Computed values

According to HSE06, Y$_\text{Ge}$-F$_\text{O}$ in quartz-type germanium oxide (charge +1, spin 1/2, about C1 symmetry, nucleus: O with 1 Ge at 1.71 Å and 1 Y at 2.05 Å, 2.85 Å from the atom with the most spin) has a PAW-sphere p spin population of the atom of 0.030 electrons.
According to r²SCAN+rVV10, the band of the Si-N stretch of NH2 bonded to Si (mixed with the motion of the slab's own bonds; 4 modes per cell) at the reacting site before the step N-H* + HfCl4 → N-HfCl3* + HCl on a-Si$_{3}$N$_{4}$ with NH$_{2}$ and NH surface densities of 4.3 and 4.3 nm⁻² (1.2 nm² per periodic cell) (remark: one small patch, and a learned potential made the glass) has a bond length averaged over the stretching bonds of 1.731 Å, a Cartesian interatomic force constant along the bond of 19.8 eV/Å² and a proportion of the band due to the named motion of 65 %.
According to r2SCAN, α-Ga$_{2}$O$_{3}$ (R-3c) doped with In on 3.12% of the Ga sites (1.3×10²¹ cm⁻³) (neutral dopants in a periodic supercell, undoped r2SCAN lattice parameters, without SOC) (remark: not checked against measurements) has a number of free carriers each dopant contributes to the host bands of 0.00.
According to LDA on r²SCAN+rVV10 geometries, a free-standing (001) film of 6 cation layers cut from tetragonal (P42/nmc) HfO2 (indexed on a 3.6 × 3.6 × 5.2 Å cell, at -3% biaxial strain, bare) (remark: not checked against measurements; it may have no barrier to the lower form; only metastable) has a specific surface energy (mean of both faces, relative to the equally strained crystal) of 1.69 J m⁻², an energy above the unstrained bulk P21/c phase of 597.6 meV per cation and a magnitude of the vacuum-level step across the film of 0.00 eV.
According to LAK on r²SCAN geometries, an O atom (bonded to 2 Ga and 1 Zn; 3.69 Å from the defect) at interstitial H (charge -1; as H on metal; nearest metals Zn at 1.6 Å, Zn at 1.8 Å, Ga at 2.8 Å, Zn at 2.9 Å and Zn at 2.9 Å) in amorphous gallium zinc oxide with an atomic Ga:Zn ratio of 1:1 (remark: such values missed their lab check; a learned potential made the glass; usually not the lowest form at this charge) has a ¹⁷O quadrupole coupling constant (C_Q) of 3.73 MHz.
According to PBEsol, F grain-boundary diffusion in the (10$\bar{1}$2)[1$\bar{2}$10] symmetric tilt GB of HCP Ru (remark: the same calculation in r2SCAN missed its lab check) has an energy barrier for migration along [1$\bar{2}$10] of the pair formed by F on a Ru site and a Ru vacancy of 2.22 eV, an energy barrier for migration along [10$\bar{1}$$\bar{1}$] of the pair formed by F on a Ru site and a Ru vacancy of 2.94 eV, an interstitial F E$_{m}$ ∥ [1$\bar{2}$10] of 0.61 eV and an interstitial F E$_{m}$ ∥ [10$\bar{1}$$\bar{1}$] of 2.72 eV.
According to r2SCAN, an extra Fe atom in hydrogenated amorphous silicon carbonitride (SiCN:H) with 39% H (charge -1, mean over cells' lowest sites) (remark: this method missed its lab check; the glass is a bond-switching model) has a shortest interatomic distance from Fe of 1.75 Å.
At the r²SCAN+rVV10 level, the reaction GeH3* → GeH2* + H* (decomposition of an adsorbed fragment; the group's H moves to a surface Ge atom that is two bonds from its site, and its Ge atom bonds to a surface Ge atom that is two bonds from its site) at the two atoms of one dimer (Ge-GeH3 and Ge-H) on otherwise clean 2×1-reconstructed Ge(001) under an in-plane strain of +1.5% (in-plane supercell area 2.64 nm²) (remark: not checked against measurements) shows an energy of reaction to the product, lowest-energy site found of -0.37 eV.
At the RPBE//r²SCAN+rVV10 level, the etch step (*O)SiF2(CH3) + HCl(g) → *OH + SiClF2(CH3)(g) (HCl breaking the last Si-O back bond) on α-cristobalite SiO$_{2}$ cut along the (101) plane and hydroxylated to 4.9 Q³ Si–OH groups per nm² (A$_{cell}$ = 1.63 nm²) (remark: not checked against measurements) shows an adsorption energy of the pre-reaction complex (negative if exothermic) of -0.02 eV, a reaction energy from separated reactants to separated products of 0.15 eV, a relative energy of the adsorbed product state (separated reactants = 0) of 0.23 eV and a desorption energy E$_{des}$ of the volatile product of -0.08 eV.
At the RPBE//r²SCAN+rVV10 level, a neutral Te atom on Si's site in clean Si(001)-(2×1) under +3.0% biaxial strain (in-plane supercell area 2.51 nm²) (remark: r2SCAN+rVV10 missed its lab check; its electronic state is in doubt) shows a segregation energy to the 3rd atomic layer from the 9th, between the dimer rows (negative = energetically favored) of -0.79 eV, a segregation energy from layer 9 to layer 4 (between dimer rows), negative if favorable of -0.68 eV and a sixth-layer segregation energy, referenced to the ninth layer, negative if favourable of -0.39 eV.
According to PBEsol, the Σ9 (114)[1-10] symmetric tilt grain boundary in fcc Cu (pulled along its normal at 0 K with the lateral lattice held, 54-site bicrystal 2.5 Å across at its narrowest with boundaries 12 Å apart, 450 eV cutoff) (remark: not checked against measurements; a lower structure of the boundary may exist; the cell's two boundaries interact) has a last normal stress before it first gives way of 10.1 GPa.
According to ωB97M-V/SMD//B3LYP-D4, the attack of water on SiF$_{3}$-OZr(OH)$_{3}$ (a cluster representing zirconium silicate) that breaks the Si–O bond in aqueous solution (associative route in pure H₂O, 3 explicit waters in addition to the reactants) (remark: this method missed its lab check; includes the metal's uptake of water; the metal may hold too few waters; forms with a further bridge, which can be much lower, were left out) has an E$_{el}$(reactant complex) − E$_{el}$(separated reactants) of -96.6 kJ mol⁻¹, an E$_{el}$(TS1) − E$_{el}$(separated reactants) for Si–O bond formation with H transfer of -76.1 kJ mol⁻¹, a relative electronic energy of the first intermediate (adduct, separated reactants = 0) of -117.8 kJ mol⁻¹, an electronic energy of TS2 (2 H transfers) relative to the separated reactants of -69.1 kJ mol⁻¹, an INT2 (adduct) electronic energy relative to infinitely separated reactants of -100.3 kJ mol⁻¹ and a relative electronic energy of TS3 (Si–O bond forming, separated reactants = 0) of -74.3 kJ mol⁻¹.
According to HSE06, V$_\text{O}$-La$_\text{Hf}$ in HfZrO$_{4}$ (hafnium zirconate) (space group Pc) (alloy with ordered site occupancies, energetically preferred defect structure taken separately for each charge) (remark: the supercell may bias an open shell's anisotropy; not checked against measurements) has a ΔE^f (q = 0, hydrostatic, ΔV/V$_{0}$ = -1.5%) of 182 meV, a ΔE^f (q = 0, hydrostatic, ΔV/V$_{0}$ = +1.5%) of -184 meV, a strain-induced shift in formation energy under -2% in-plane biaxial strain on (001), charge state q = 0 of 279 meV, a strain-induced shift in formation energy under +2% in-plane biaxial strain on (001), charge state q = 0 of -310 meV, a strain-induced shift in formation energy for charge state q = 0, uniaxial stress along [100], ε = -1% of 52 meV and a strain-induced shift in formation energy for charge state q = 0, uniaxial stress along [100], ε = +1% of -54 meV.
At the PBEsol level, diffusion of the interstitial C along the coherent interface of C54 TiSi2(001) with O-terminated α-quartz SiO2(0001) (lattice-matched with 1:1 surface cells at a relative rotation of 0.1°, SiO$_{2}$ lattice strained -2.9% and -3.4%, lattice parameters ordered a < b < c) (remark: the same calculation in r2SCAN missed its lab check; an idealized interface) shows a migration energy barrier in the [110] direction of 2.09 eV, a migration energy in the plane, orthogonal to [110] of 2.09 eV, a lowest activation energy for migration along the boundary minus that in the bulk of 1.14 eV and a migration barrier in the easiest direction minus the bulk's, plus the segregation energy of -0.58 eV.
At the LAK ΔSCF on r²SCAN geometries level, a Zn atom (neighbours O at 1.87, 1.94, 1.95 and 2.41 Å; nearest metal Zn at 2.58 Å; 2.34 Å from the defect) at an O vacancy (charge +2; the missing O was bonded to 1 In and 3 Zn; nearest metals Zn at 2.2 Å, In at 2.3 Å, Zn at 2.3 Å, Zn at 2.5 Å and Zn at 3.3 Å) in amorphous indium zinc oxide with an atomic In:Zn ratio of 1:5 (remark: not checked against measurements; a learned potential made the glass; without the cell's charged background, about 0.2 eV higher per unit of positive charge) shows a core-electron binding energy shift ΔCEBE of Zn 2p from the Zn mean in the defect-free film of 0.54 eV.
According to PBEsol, Si replacing Ru at the coincidence interface between RuAl(110) and Ti(0001) (1.26 nm² of interface per solute atom, supercell with 10:18 surface cells, rotation angle 5.3°, in-plane strains in Ti of -2.2% and -4.2%) (remark: the same calculation in r2SCAN missed its lab check; an idealized interface, with no sites tried inside the Ti; the conductor would break within itself first) has a Rice-Wang ΔW$_{sep}$ per solute, solute retained on the cleaved RuAl surface (< 0 embrittling) of -1.41 eV.